DFT results

Crystal & Symmetry & System & Theory & Result \\
\hline
cesium chlorostannate (111) & Fm-3m, No. 225 & 5.8 Å slab & HSEsol & ionization energy 7.79 eV \\
Al5PSb4 & Imm2 & - & PBEsol & formation energy -0.17 eV/atom \\
TiTa2Si6 (001) & C222, No. 21 & 13.2 Å slab & WC & density of states within about 0.2 eV of the Fermi level 0.598 states/eV per atom \\
Sn4Se3STe4 & - & 2D slab & PBE+D3(BJ) & density of states within about 0.4 eV of the Fermi level 0.298 states/eV per atom; energy of mixing from SnSeTe and SnSTe as such sheets 1.343 meV/atom \\